aqueous [Sn(C2H8NO)2(OH)2]²⁺, distorted seesaw, singlet, ligand bound by 2 alcohol OH, protonated at amine N ×2 and coordinated alcohol O ×2; ligand, in any protonation state: ethanolamine
functional: ωB97M-V/SMD//B3LYP-D4 with no outer waters
IAO charge on Sn: 1.09 e
mean intrinsic atomic orbital charge per ethanolamine ligand: 0.98 e
IAO group charge averaged over the hydroxide ligands: -0.53 e
maximum hydrogen IAO charge: 0.413 e

[Sn(C<sub>2</sub>O<sub>4</sub>)<sub>2</sub>]2- in aqueous media, distorted seesaw, singlet, ligand bound by 4 carboxyl O; ligand, in any protonation state: oxalate
functional: ωB97M-V/SMD//B3LYP-D4 with no outer waters
IAO charge on Sn: 1.12 e
mean intrinsic atomic orbital charge per oxalate ligand: -1.56 e